{"compound": "free film of α (corundum, R-3c) Ga2O3", "system": "bare, from bulk and surface energies alone", "method": "LDA on r2SCAN+rVV10 geometries", "remark": "the same calculation in r2SCAN+rVV10 missed its lab check; probably wrong, as the bulk phases come out in the wrong order", "thickness above which it is more stable than the β (C2/m) phase (at that phase's density) [nm]": 28}